Compound & Case & Method & Remark & Impurity segregation energy with respect to the substitutional position in bulk Cu (negative = attractive) [eV] \\
\hline
Ni at the Σ9 (114)[1-10] symmetric tilt grain boundary in fcc Cu & substituting on the most compressed Cu site, one solute atom per 1.08 nm² & DFT-r2SCAN & this method missed its lab check & 0.02 \\